DFT results

transition-state theory on r²SCAN+rVV10 run on a single W adatom on Cu(111) with Pd in a quarter of its top layer (remark: not checked against measurements; the added element's arrangement is assumed) finished: surface-diffusion hop rate per path, lowest-barrier direction, 25 °C = 4.7e+09 s⁻¹, surface-diffusion hop rate per path, lowest-barrier direction, 100 °C = 1.4e+10 s⁻¹, surface-diffusion hop rate per path, lowest-barrier direction, 250 °C = 5.1e+10 s⁻¹